Calculated properties

Rb2HAsO4·6H2O (Cc, no. 9); DFT-r2SCAN; V_zz(As) 9.46 ×10²¹ V/m²; electric field gradient asymmetry η at the arsenic nucleus 0.29; As quadrupolar coupling constant C_Q (absolute value) 71.1 MHz; highest-frequency As NQR line 36.1 MHz
RbZn4AsP2 (P4/mmm, no. 123); DFT-r2SCAN; average Bader charge of Rb 0.81 e; average Bader charge of Zn 0.62 e; average Bader charge of As -1.09 e; average Bader charge of P -1.10 e
Cs3Ag2PuCl9 (P-3m1); r²SCAN+U; first-neighbor distance r(Ag–Cl) 2.59 Å; first-neighbor distance r(Pu–Cl) 2.65 Å; first-neighbor distance r(Cs–Cl) 3.58 Å
YMg30MnO32 (P4/mmm, no. 123); r²SCAN+U; μ_0M 0.087 T; spin polarization at the Fermi level -79 %